Calculated properties

Within RPBE on rescaled r²SCAN geometries, a freestanding [100]-oriented nanowire, 0.48 nm in diameter, of Mo3Al [Pm-3n] (periodic Al2Mo4 cell of 6 atoms, current parallel to the wire, at 300 K) (remark: not checked against measurements) is found to have a ballistic conductance Gb of 3.96 G₀, a ballistic electrical conductance divided by cross-section area of 1.64 ×10¹⁵ S/m², a ballistic G/A as a fraction of the bulk value of 2.91 and an electrical conductivity normalized to the bulk value for the same constant relaxation time of 4.75.

A freestanding [111]-oriented nanowire, 0.93 nm in diameter, of platinum [Fm-3m] (periodic cell of 31 atoms, current parallel to the wire, at 300 K) was studied in RPBE on rescaled PBEsol geometries (remark: not checked against measurements; very sensitive to the Fermi level), where its ballistic conductance Gb equals 9.00 G₀, its ballistic electrical conductance divided by cross-section area equals 0.979 ×10¹⁵ S/m², its ballistic G/A as a fraction of the bulk value equals 0.492 and its electrical conductivity normalized to the bulk value for the same constant relaxation time equals 0.176.